DFT results

Crystal; System; Method; Remark; Result
Si(111), with one Cl on each top Si atom, then modified (Cl replaced by F: 2.6 per nm²); recoil ejection of SiF from the surface, kick along the outward normal to the group SiF as a whole, which has 3 Si-Si bonds to the surface and whose Si lies 2.06 Å below the highest atom, 1.15 nm² cell at 0 K, one trajectory after a recoil of 7.731 eV; r2SCAN molecular dynamics; -; max atomic displacement (slab atoms, at the time of SiF escape) 0.29 Å
rearranged form of fluorinated monoclinic HfO2(-111), with F, then modified (O replaced by 2 F: 0.8 per nm²); recoil ejection of HfF3 from the surface, one run with HfF3 recoiling as a unit at an initial 9.752 eV along the outward normal, bound to the surface by 3 Hf–F bonds, its Hf starting 1.07 Å below the uppermost atom, 1.31 nm² supercell at 0 K; r2SCAN molecular dynamics; may be off, as the trajectory didn't conserve energy well; max atomic displacement (slab atoms, at the time of HfF3 escape) 0.68 Å
one-layer MoS2 with 8.6 S atoms per nm² replaced by O; recoil ejection of MoO from the surface, collective outward surface-normal recoil of 18.8 eV on MoO with its co-shared ligands, 3 Mo-S, 2 Mo-O and 2 O-Mo substrate bonds, Mo 1.63 Å below the highest atom, 1.40 nm² cell, 0 K, one trajectory; r2SCAN molecular dynamics; -; max atomic displacement (slab atoms, at the time of MoO escape) 3.43 Å